Computed values

According to r2SCAN+rVV10 shifted to the HSE06 gap, ErNdK$_2$Se$_4$ [P2/m] (remark: 4f levels left out) has a calculated absorption onset energy minus bandgap of 0.62 eV, a threshold energy for direct absorption of 10 per micrometer of 3.45 eV, a coefficient of direct absorption for 589 nm light of 0.00 per μm and a theoretical maximum power conversion efficiency of a 0.5 μm thick solar cell from direct absorption of 3.1 %.

According to r2SCAN+rVV10 shifted to the HSE06 gap, SnSrSe$_2$ [R$\bar{3}$m] has a calculated absorption onset energy minus bandgap of 0.44 eV, a threshold energy for direct absorption of 10 per micrometer of 2.78 eV, a coefficient of direct absorption for 589 nm light of 1.3 per μm and a theoretical maximum power conversion efficiency of a 0.5 μm thick solar cell from direct absorption of 20.1 %.

At the r2SCAN shifted to the HSE06 gap level, PdRa$_2$O$_3$ [Immm] shows a calculated absorption onset energy minus bandgap of 1.46 eV, a threshold energy for direct absorption of 10 per micrometer of 3.31 eV, a coefficient of direct absorption for 589 nm light of 0.0062 per μm and a theoretical maximum power conversion efficiency of a 0.5 μm thick solar cell from direct absorption of 3.2 %.

At the r2SCAN+rVV10 shifted to the HSE06 gap level, C$_{14}$H$_{11}$ClF$_3$N [P$\bar{1}$] shows a calculated absorption onset energy minus bandgap of 0.14 eV, a threshold energy for direct absorption of 10 per micrometer of 3.29 eV, a coefficient of direct absorption for 589 nm light of 0.00 per μm and a theoretical maximum power conversion efficiency of a 0.5 μm thick solar cell from direct absorption of 3.8 %.

According to r2SCAN+rVV10 shifted to the HSE06 gap, Bi$_2$Se$_3$ [P2$_1$/m] has a calculated absorption onset energy minus bandgap of 0.45 eV, a threshold energy for direct absorption of 10 per micrometer of 2.04 eV, a coefficient of direct absorption for 589 nm light of 15 per μm and a theoretical maximum power conversion efficiency of a 0.5 μm thick solar cell from direct absorption of 23.7 %.

At the r2SCAN+U shifted to the HSE06 gap level, CeKBr$_3$ [C2/m] shows a calculated absorption onset energy minus bandgap of 0.32 eV and a threshold energy for direct absorption of 10 per micrometer of 1.40 eV.

According to r2SCAN+rVV10 shifted to the HSE06 gap, CaCs$_2$GeI$_6$ [P4/mmm] has a calculated absorption onset energy minus bandgap of 0.03 eV, a threshold energy for direct absorption of 10 per micrometer of 2.12 eV, a coefficient of direct absorption for 589 nm light of 9.8 per μm and a theoretical maximum power conversion efficiency of a 0.5 μm thick solar cell from direct absorption of 29.5 %.

At the r2SCAN+rVV10 shifted to the HSE06 gap level, NpTl$_2$Li$_2$Te$_4$ [C2/m] shows a calculated absorption onset energy minus bandgap of 0.21 eV, a threshold energy for direct absorption of 10 per micrometer of 1.67 eV, a coefficient of direct absorption for 589 nm light of 21 per μm and a theoretical maximum power conversion efficiency of a 0.5 μm thick solar cell from direct absorption of 26.5 %.

According to r2SCAN+rVV10 shifted to the HSE06 gap, RuRb$_2$Cl$_4$F$_2$ [C2/m] has a calculated absorption onset energy minus bandgap of 1.16 eV, a threshold energy for direct absorption of 10 per micrometer of 3.53 eV, a coefficient of direct absorption for 589 nm light of 0.00 per μm and a theoretical maximum power conversion efficiency of a 0.5 μm thick solar cell from direct absorption of 4.5 %.

At the r2SCAN shifted to the HSE06 gap level, OsCsO$_4$ [I4$_1$/a] shows a calculated absorption onset energy minus bandgap of 0.14 eV, a threshold energy for direct absorption of 10 per micrometer of 2.00 eV, a coefficient of direct absorption for 589 nm light of 0.023 per μm and a theoretical maximum power conversion efficiency of a 0.5 μm thick solar cell from direct absorption of 6.9 %.

According to r2SCAN+rVV10 shifted to the HSE06 gap, GaK$_3$Te$_3$ [P2$_1$/c] has a calculated absorption onset energy minus bandgap of 0.28 eV, a threshold energy for direct absorption of 10 per micrometer of 3.08 eV, a coefficient of direct absorption for 589 nm light of 0.00 per μm and a theoretical maximum power conversion efficiency of a 0.5 μm thick solar cell from direct absorption of 9.6 %.

According to r2SCAN shifted to the HSE06 gap + SOC, BaCaPb [Pnma] has a calculated absorption onset energy minus bandgap of 0.06 eV, a threshold energy for direct absorption of 10 per micrometer of 1.12 eV, a coefficient of direct absorption for 589 nm light of 54 per μm and a theoretical maximum power conversion efficiency of a 0.5 μm thick solar cell from direct absorption of 10.0 %.

According to r2SCAN+rVV10 shifted to the HSE06 gap, InLaPo$_2$ [Amm2] has a calculated absorption onset energy minus bandgap of 0.08 eV, a threshold energy for direct absorption of 10 per micrometer of 1.07 eV, a coefficient of direct absorption for 589 nm light of 46 per μm and a theoretical maximum power conversion efficiency of a 0.5 μm thick solar cell from direct absorption of 7.4 %.

At the r2SCAN+rVV10 shifted to the HSE06 gap level, KIBrF [R3m] shows a calculated absorption onset energy minus bandgap of 0.88 eV, a threshold energy for direct absorption of 10 per micrometer of 5.03 eV, a coefficient of direct absorption for 589 nm light of 0.00 per μm and a theoretical maximum power conversion efficiency of a 0.5 μm thick solar cell from direct absorption of 4.3 %.

According to r2SCAN+rVV10 shifted to the HSE06 gap, MnCd$_3$Te$_4$ [Pmm2] has a calculated absorption onset energy minus bandgap of 0.05 eV, a threshold energy for direct absorption of 10 per micrometer of 2.84 eV, a coefficient of direct absorption for 589 nm light of 2.1 per μm and a theoretical maximum power conversion efficiency of a 0.5 μm thick solar cell from direct absorption of 21.1 %.

At the r2SCAN+rVV10 shifted to the HSE06 gap level, K3Ho2ScTe6 [C2/m] (remark: 4f levels left out) shows a calculated absorption onset energy minus bandgap of 0.83 eV, a threshold energy for direct absorption of 10 per micrometer of 2.77 eV, a coefficient of direct absorption for 589 nm light of 0.00 per μm and a theoretical maximum power conversion efficiency of a 0.5 μm thick solar cell from direct absorption of 6.7 %.

At the r2SCAN+rVV10 shifted to the HSE06 gap level, IrGaSe$_3$ [P2$_1$/m] shows a calculated absorption onset energy minus bandgap of 0.25 eV, a threshold energy for direct absorption of 10 per micrometer of 2.25 eV, a coefficient of direct absorption for 589 nm light of 8.9 per μm and a theoretical maximum power conversion efficiency of a 0.5 μm thick solar cell from direct absorption of 23.0 %.

According to r2SCAN+rVV10 shifted to the HSE06 gap, ordered SnSe$_{0.25}$S$_{0.75}$ [Pmn2$_1$] has a calculated absorption onset energy minus bandgap of 0.17 eV, a threshold energy for direct absorption of 10 per micrometer of 1.88 eV, a coefficient of direct absorption for 589 nm light of 19 per μm and a theoretical maximum power conversion efficiency of a 0.5 μm thick solar cell from direct absorption of 20.2 %.

According to r2SCAN+U shifted to the HSE06 gap, UGaTlBr$_6$ [P$\bar{3}$1c] has a calculated absorption onset energy minus bandgap of 0.41 eV, a threshold energy for direct absorption of 10 per micrometer of 4.58 eV, a coefficient of direct absorption for 589 nm light of 0.00 per μm and a theoretical maximum power conversion efficiency of a 0.5 μm thick solar cell from direct absorption of 8.0 %.

According to r2SCAN shifted to the HSE06 gap, PbSrK$_2$O$_4$ [P2/m] has a calculated absorption onset energy minus bandgap of 0.24 eV, a threshold energy for direct absorption of 10 per micrometer of 3.49 eV, a coefficient of direct absorption for 589 nm light of 0.00 per μm and a theoretical maximum power conversion efficiency of a 0.5 μm thick solar cell from direct absorption of 9.2 %.

According to r2SCAN shifted to the HSE06 gap + SOC, Lu2CI2 [P-3m1] has a calculated absorption onset energy minus bandgap of 0.95 eV, a threshold energy for direct absorption of 10 per micrometer of 1.77 eV, a coefficient of direct absorption for 589 nm light of 19 per μm and a theoretical maximum power conversion efficiency of a 0.5 μm thick solar cell from direct absorption of 9.4 %.

According to r2SCAN+rVV10 shifted to the HSE06 gap, tetragonal TlS [I4/mcm] has a calculated absorption onset energy minus bandgap of 0.76 eV, a threshold energy for direct absorption of 10 per micrometer of 2.34 eV, a coefficient of direct absorption for 589 nm light of 4.2 per μm and a theoretical maximum power conversion efficiency of a 0.5 μm thick solar cell from direct absorption of 12.9 %.

According to r2SCAN+rVV10 shifted to the HSE06 gap, Bi$_6$PbTe$_{10}$ [R$\bar{3}$m] has a calculated absorption onset energy minus bandgap of 0.26 eV, a threshold energy for direct absorption of 10 per micrometer of 1.45 eV, a coefficient of direct absorption for 589 nm light of 85 per μm and a theoretical maximum power conversion efficiency of a 0.5 μm thick solar cell from direct absorption of 23.3 %.

According to r2SCAN shifted to the HSE06 gap, CaIn2S4 [Imma] has a calculated absorption onset energy minus bandgap of 0.28 eV, a threshold energy for direct absorption of 10 per micrometer of 3.34 eV, a coefficient of direct absorption for 589 nm light of 3.6 per μm and a theoretical maximum power conversion efficiency of a 0.5 μm thick solar cell from direct absorption of 26.6 %.